According to r2SCAN+rVV10, the tetragonal polymorph of HfO2 (P42/nmc) with 6.25% of its cation sites taken by Sr and 12.5% by Ta (cell and ions relaxed to zero stress, single Hf26Ta4Sr2O64 SQS cell) (remark: the tetragonal cell is distorted, and is tetragonal only on average) has a density of 10.204 g/cm³ and an effective polar phonon frequency of 267 cm-1.
At the r2SCAN+rVV10 level, Ga,V-codoped polar orthorhombic HfO2 (Pca2₁) with 9.38% Ga and 9.38% V on the cation sites (cell and ions relaxed to zero stress, single Hf26Ga3V3O64 SQS cell) shows a density of 9.521 g/cm³ and an effective polar phonon frequency of 259 cm-1.
At the rev-vdW-DF2 level, solid Cd(C6H12N2)(Me)2 (C6H12N2 has SMILES C1CN2CCN1CC2) (molecular crystal, SG Pnma, 4 f.u./primitive cell) shows a density of 1.685 g/cm³, a shortest lattice constant of 6.651 Å, a middle lattice constant of 12.244 Å and a longest lattice constant of 12.325 Å.
At the DFT (PBEsol) level, tin atoms randomly occupying silicon lattice sites in cubic CoSi2 (Fm-3m) (9% of Si sites, equivalent to 5.8 per 100 total lattice sites) shows a density of 5.54 g/cm³ and a volume change from the perfect crystal with as many sites (uncertain by 0.5 points or more) of 4.6 %.
According to r2SCAN+rVV10, (Mg, Zr)-codoped wurtzite AlN (25% and 25% of cation sites, respectively) with alternating doped and undoped basal planes (no external stress, supercell composition Al24Mg12Zr12N48) has a density of 3.843 g/cm³, an effective polar phonon frequency (perpendicular to c) of 558 cm-1 and an effective polar phonon frequency (along c) of 494 cm-1.
According to r2SCAN+rVV10, monoclinic (P21/c) ZrO2 with Al on 12.5% of the cation sites and compensating vacancies on 3.12% of the O sites, with the dopants clustered on neighbouring sites (no external stress, supercell composition Zr28Al4O62) has a density of 5.540 g/cm³ and an effective polar phonon frequency of 349 cm-1.
According to r2SCAN+rVV10, tetragonal (P42/nmc) Hf0.25Zr0.75O2 with La on 12.5% of the cation sites and compensating vacancies on 3.12% of the O sites (stress-free, one quasi-random Zr21Hf7La4O62 cell) (remark: the tetragonal cell is distorted, and is tetragonal only on average) has a density of 7.056 g/cm³ and an effective polar phonon frequency of 247 cm-1.
According to r2SCAN+rVV10, P42/nmc tetragonal ZrO2:(Y,H), Y on 3.12% of cation sites, H on 1.56% of anion sites (cell and ions relaxed to zero stress, single Zr31YO63H SQS cell) has a density of 6.050 g/cm³ and an effective polar phonon frequency of 213 cm-1.
According to DFT (PBEsol), randomly placed Mg atoms on W sites in W (Im-3m) (6.0 per 100 lattice sites) has a density of 18.6 g/cm³ and a volume change from the perfect crystal with as many sites (uncertain by 0.5 points or more) of 0.2 %.
At the DFT (PBEsol) level, amorphous Ru48W12N40 (a-Ru48W12N40) (quenched from the melt) (remark: a learned potential made the glass) shows a density of 10.7 g/cm³.
At the DFT (PBEsol) level, Al lattice sites left vacant at random in cubic RuAl (Pm-3m) (2.8 per 100 lattice sites, i.e. 6% of the Al sublattice, ferromagnetic initialization) (remark: relaxed without spin) shows a density of 8.06 g/cm³ and a volume change from the perfect crystal with as many sites (uncertain by 0.5 points or more) of -1.2 %.
At the rev-vdW-DF2 level, solid Bi2(Et)4 (P21/c molecular crystal with 2 formula units in the primitive unit cell) shows a density of 2.951 g/cm³, a lattice constant along the unique axis of 7.164 Å and a lowest optical phonon wavenumber at Γ of 20 cm-1.